First-principles data

We ran GGA-PBEsol on a neutral Ga-on-Rh antisite (8-fold site) in CrRh4Ga3 (R-3m) (32-atom cell, from the pure elements) and found that its ΔEf is 1.89 eV.